DFT results

N_Si at a Si dangling-bond site backed by three Si atoms near the Si(001)/Al2O3 interface, bottom interface Si(001)/Al2O3, no. 2, 0.6 Å on the Si side by HISS (remark: one site in one model; shallow levels aren't counted) => stable defect charge state q from VBM to CBM of Si 0.00 e
β-Si3N4(0001) surface with 6.0 NH2 and 6.0 NH groups per nm², Ta atom (bonded to 5 Cl, and to N of the surface) of intact adsorbed TaCl5, surface concentration Γ = 0.67 nm⁻² by PBEsol ΔSCF on r2SCAN+rVV10 geometries (remark: not checked against measurements; a bond of the surface opens; less sure, as electrons probably drifted into a level that the hole pulls down; less sure for a transition metal in a compound) => EB(Ta 4f7/2) − EB(Ta 4f7/2 of Ta bonded to 5 Cl in gas-phase TaCl5) -3.96 eV
a-Al2O3/a-InGaZn4O7 interface with a nearby oxygen vacancy, 2.2 Å into the amorphous InGaZn4O7 from interface 1, total charge +2, reaction: H in the O vacancy + H on a nearby anion → the vacancy + H2 by HSE06 (remark: one path at one site in one model; the reactants have a lower arrangement; not checked against measurements) => Ea (forward) 1.40 eV, EFS − EIS 1.09 eV
the aqueous cleavage of the Si-C bond of Si(OH)3-CH2SiH3 (a cluster model of SiC or SiCO) by F⁻, no further explicit waters, etchant at 1 mol/L, associative path by r2SCAN-D4/SMD//B3LYP-D4 (remark: this method missed its lab check; with so few waters the separated reactants lie too high, so the etchant seems too reactive) => G_rel of the reactant complex (RC) at 25 °C, with the infinitely separated reactants set to zero -44.8 kJ/mol, first transition-state free energy referenced to the reactants at infinite separation (silicon–fluorine bond formation, 25 °C) -17.2 kJ/mol, G(adduct intermediate) − G(separated reactants) at 25 °C -38.6 kJ/mol, ΔG‡(TS2) with respect to the separated reactants for Si–C scission with H transfer at 25 °C 37.4 kJ/mol, G_rel of the product complex (25 °C, reference: infinitely separated reactants) -117.7 kJ/mol